Computed values

Formula  Space group  System  Method  Remark  Result
(001)-(2×1) surface of Si with a Ge surface layer one atom thick, clean away from the reaction site  -  reaction Si2H5* → SiH(SiH3)* + H* (decomposition of an adsorbed fragment; the group's H moves to a surface Ge atom that is two bonds from its site, and its Si atom bonds to a surface Ge atom that is two bonds from its site) at the two atoms of one dimer (Ge-Si2H5 and Ge-H), in-plane supercell area 2.36 nm²  HSE06-D3(BJ)//r2SCAN+rVV10  not checked against measurements; a state with two lone dangling bonds may have a lower, spin-polarized form  reaction energy 0.17 eV
planar-constrained hexagonal h-AlN with 50% of the cations replaced by Sc  -  εxx = εyy = -2% referred to the wurtzite phase's (0001) plane, one SQS realization, Al24Sc24N48  r2SCAN+rVV10  not checked against measurements  energy relative to the wurtzite film 181.2 meV per formula unit
N(CH3)2 adsorbed on Ru/Si-terminated CsCl-type RuSi(110)  -  -  r2SCAN+rVV10//rev-vdW-DF2  the same calculation in rev-vdW-DF2 missed its lab check  formation energy (against CH4(g), NH3(g) and H2(g)) 1.71 eV
a-InGaZnO4 at a low density of 5.53 g/cm³  -  Zn atom (bonded to 4 O; 3.15 Å from the defect) at an O vacancy holding two H (charge +2; as one H on metal and a hydroxyl; the missing O was bonded to 2 In and 2 Zn; nearest metals In at 1.9 Å, In at 2.1 Å, Zn at 2.4 Å, Zn at 3.1 Å and Ga at 3.6 Å)  HSE06 on r2SCAN geometries  such values missed their lab check; a learned potential made the glass; the sign means little, as η is near 1  quadrupole coupling C_Q of ⁶⁷Zn 21.9 MHz
HfO2 with the monoclinic P21/c structure and 6.25% cationic substitution by C  -  zero external stress, random alloy modelled by one Hf30C2O64 SQS  HSE06  not checked against measurements  shortest edge of the pseudocubic cell 5.147 Å; middle edge of the pseudocubic cell 5.155 Å; longest edge of the pseudocubic cell 5.309 Å
nickel monosilicide  Pnma, no. 62  Li diffusing by the vacancy mechanism, Si-substitutional, in a pair with V_Si, axes chosen so that c > a > b  PBEsol on r2SCAN geometries  not checked against measurements  solute-vacancy binding energy (positive if they attract) -0.10 eV
Na atom dissolved interstitially in amorphous TiSi2O6  -  total charge +1, EF halfway between the band edges, sample mean over cells with the metal at each cell's lowest-energy site  r²SCAN  not checked against measurements; a learned potential made the glass  solution energy (against bulk Na) -3.10 eV; solution energy (against a free Na atom) -4.17 eV
*Al(CH3)3F → *Al(CH3)3 + *F over Mo(321)  -  -  rev-vdW-DF2  this method puts whole depositions too far uphill; a bond is so stretched that an adsorbate may be little more than its pieces  reaction energy (each species adsorbed separately) -0.79 eV